Simulation summary

## cation–anion codoped Pca2₁ ZrO₂ (Sc on 3.12% of cation sites, H on 1.56% of anion sites), 0 GPa, Zr₃₁ScO₆₃H quasirandom supercell, single configuration, single domain, 1-axis on the long axis, 3-axis on the polarization vector as defined from cubic fluorite
r²SCAN results
remark: not checked against measurements
stiffness coefficient C11: 353 GPa
stiffness coefficient C22: 382 GPa
stiffness coefficient C33: 379 GPa
stiffness coefficient C23: 125 GPa
stiffness coefficient C13: 102 GPa
stiffness coefficient C12: 135 GPa

## polar orthorhombic (Pca21) HfO2 with Ba on 6.25% of the cation sites and W on 6.25% of the cation sites, stress-free, one quasi-random Hf28Ba2W2O64 cell, single domain, axis 1 the long one and 3 along the polarization as counted from fluorite
HSE06 results
remark: not checked against measurements
stiffness coefficient C11: 174 GPa
stiffness coefficient C22: 314 GPa
stiffness coefficient C33: 334 GPa
stiffness coefficient C23: 105 GPa
stiffness coefficient C13: 42 GPa
stiffness coefficient C12: 64 GPa